Q: What does HSE06 hybrid DFT give for CuSi4P3 (space group Amm2)?
A: The theoretical bandgap energy is 0.20 eV.

Task: estimate the r2SCAN+U result for Li₂Fe₂MoO₅ (space group P1).
Answer: E_form -1.87 eV per atom

Task: estimate the r2SCAN meta-GGA result for RbMnZrF₇ (space group Cmcm).
Answer: E_form -3.56 eV per atom

Q: What does r2SCAN+rVV10 give for Cs₂ZnPdF₆ (space group Fm3̄m)?
A: The incompressibility is 81 GPa.

Task: estimate the a study of an altermagnet's splitting in HSE06 (with r2SCAN+U's k-mesh correction) result for Ba₂CrO₄ (space group Cmce) (remark: from a coarse k-mesh).
Answer: HSE06 mean altermagnetic band splitting 0.052 eV

Task: estimate the PBEsol+DMFT at 600 K with a fixed double counting result for KCo₂Se₂ (space group I4/mmm) (double counting: fixed, kelvin: 600).
Answer: percentage of magnetic-ion-derived states at the poorer edge of the DMFT gap E_g, reported as 0 if E_g is zero or set by a wide band 0.0 %

Task: estimate the r2SCAN meta-GGA result for Pt₅SbTe₄ (space group R3m).
Answer: V/N 23.9 Å³ per atom

Q: What does r2SCAN meta-GGA give for Ba₂Ru₃In (space group R3̄m)?
A: The mass per unit volume is 8.63 g/cm^3, the cohesive energy (E_coh) is 3.96 eV per atom and the D(E_F) is 0.671 per eV per atom.

Task: estimate the r2SCAN meta-GGA result for CsLiMnTe2 (space group I-4m2).
Answer: V/N 32.8 Å³ per atom

Task: estimate the r2SCAN meta-GGA result for B₃O₄F (space group P2₁).
Answer: formation energy ΔE_cp relative to the most competing phases 16 meV per atom

Task: estimate the GGA-PBE result for TaMn2B4 (space group Immm).
Answer: net magnetization 0.56 μB/atom

Task: estimate the r2SCAN+rVV10 result for Cu₂Hg(CN)₄ (space group P1).
Answer: mass per unit volume 3.91 g/cm^3 and cohesive energy (E_coh) 4.89 eV per atom